Computed values

Calculations on C2H6Cd (space group P21/c) with r2SCAN+rVV10 shifted to the HSE06 gap yield a RI at 589 nm (vibration direction 28° from a) of 1.73, a refractive index at 589 nm at 56° to the c axis of 1.89 and a refractive index at 589 nm for light polarized along b of 1.90.